InGaNSb (No. 156) by DFT (PBEsol) -> mean atomic volume 21.4 Å^3/atom
TaNbO4 (No. 14), under uniaxial strain of +3% in the [100] direction, other dimensions fixed by DFT (PBE) -> calculated band-gap energy 0.00 eV
Hf2SnO6 (No. 164) by SCAN -> average electron effective mass 0.61 m₀
MnFe2Pt4Ni5 (Pmmm), +1% uniaxial strain along [100] by DFT (PBEsol) -> magnetic moment 1.19 Bohr magnetons per atom
Si2CN4 (No. 41), biaxially strained by +2% in the (001) plane by GFN1-xTB (tight binding) -> mean atomic volume 14.7 Å^3/atom
TiSn3S4Se4 (No. 12), biaxially strained by +3% in the (010) plane by SevenNet-l3i5 (machine-learned potential) -> E_strained − E_unstrained 7.779 meV per atom, mean in-plane stress σ_∥ (positive = tensile) 1.579 GPa
AlBNSb (No. 160) by r2SCAN meta-GGA -> near-Fermi-level density of states (DOS, window half-width ≈ 0.2 eV) 0.148 states/eV per atom
CuGaW2O8 (No. 3), biaxially strained by -3% in the (001) plane by PET-MAD-S 1.6+D3(BJ) (machine-learned potential) -> mean atomic volume 10.2 Å^3/atom
Sb2OTe2, nanosheet, -1.5% equibiaxial in-plane strain by PBE+D3(BJ) -> average electron effective mass 0.78 m₀
B2NP (No. 156) by PBEsol+D3(BJ) (remark: doubtful: it includes the strain energy of another functional's geometry) -> E_f -0.05 eV per atom
Ta2Nb2AsBi3 (C2), +2% biaxial strain in the (001) plane, other dimensions held by DFT-LDA -> average nearest-neighbor distance 2.734 Å, minimum distance from Bi to its nearest neighbors 2.796 Å, d_max from Bi to its first coordination shell 2.956 Å
tungsten triselenide (No. 130), biaxially strained by -0.5% in the (001) plane by optB88-vdW -> orientationally averaged effective hole mass (harmonic average) 3.913 m₀, E_strained − E_unstrained 0.614 meV per atom, mean in-plane stress σ_∥ (positive = tensile) -0.669 GPa